Simulation summary

Task: estimate the r²SCAN+rVV10 result for tetrakis(dimethylamido)hafnium adsorbed on a full inhibitor layer of (dimethylamino)dimethyl(octyl)silane (bound by SiMe2(nOct)(NMe2) → SiC12H28N* + ½ H2; 1.9 per nm²), less one molecule per cell, on bare Ru(0001) (1.57 nm² cell) (remark: a better pose may have been missed; the reference layer relaxed to a lower form).
Answer: nearest-neighbor distance from the molecule's H to surface Ru 2.08 angstrom, vertical distance of the precursor's Hf above the undisturbed layer's highest heavy atom -0.2 angstrom and total Bader charge of the adsorbed molecule 0.02 e

Q: What does r²SCAN+rVV10 give for the reaction C4H12NSi* → CH3* + C3H9NSi* at a full inhibitor layer of (dimethylamino)trimethylsilane (bound by SiMe3(NMe2) → SiC4H12N* + CH3*; 1.1 per nm²) on bare WC(0001), ending in W (0.88 nm² cell) (remark: this method missed its lab check on layers' densities and losses; the products may lie far above their lowest places)?
A: The reaction energy ΔE, products in the adsorbed state is 0.05 eV.

Q: What does optB88-vdW//r²SCAN+rVV10 give for the reaction MoO2(acac)2 → MoO2(acac)* + acac* (MoO2(acac)2 = bis(acetylacetonato)dioxomolybdenum) on clean TiN (100) facet (surface cell area 1.78 nm²) (remark: r2SCAN+rVV10 missed its lab check on barriers; a higher saddle may lie on the way; the saddle may be that of another motion)?
A: The transition-state energy referenced to the reactants at infinite separation is -4.14 eV.

Q: What does transition-state theory on r²SCAN+rVV10 give for the reaction Hf(NMe2)4 → Hf(NMe2)3* + NMe2* (Hf(NMe2)4 = tetrakis(dimethylamido)hafnium) at a full inhibitor layer of butanethiol (bound by BuSH → C4H9S* + ½ H2; 5.3 per nm²) on W(110) with a (2×1) overlayer of 0.5 ML O in threefold hollow sites (10 Pa gas pressure, 1.70 nm² cell) (remark: not checked against measurements; from a constrained structure, not a true saddle; the final products' energy is unknown; with estimated vibrations)?
A: The log10(net TOF / s⁻¹) at 150 °C, without competing reactions is -77.1, the log10(net TOF / s⁻¹) at 250 °C, without competing reactions is -63.7 and the log10(net TOF / s⁻¹) at 350 °C, without competing reactions is -54.6.